Formula, System, Method, Remark, "In 3d5/2 BE (vs. E_vac of the adsorbate-free surface, one-point calibration to experiment) [eV]"
a-InGaZnO₄ functionalized with OH at 6.9 groups/nm², "surface In atom (bonded to 5 O, and to O of the adsorbate; 1.2 Å below the adsorbate-free surface's top heavy atom) beside the adsorbed product of the step O-ZrCl3* + H2O → O-ZrCl2(OH)* + HCl (earlier: ZrCl4 binds at O-H and loses Cl as HCl), coverage 0.86 per nm²", PBEsol ΔSCF on r2SCAN+rVV10 geometries, "its lab check passed, but had no case like this; one small patch, and a learned potential made the glass; the surface is metastable, as it has a lower form; its calibration, in a metal, may not carry over; the product may have lower forms", 449.03
OH-terminated bixbyite In₂O₃(111) with a bridging OH density of 3.4 nm⁻², "surface In atom (bonded to 5 O; 1.5 Å below the adsorbate-free surface's top heavy atom) beside the adsorbed product of the step OH* + aniline → NHPh* + H2O, coverage 0.56 per nm²", HSE06 ΔSCF on r2SCAN+rVV10 geometries, "its calibration, in a metal, may not carry over; the product may have lower forms", 448.55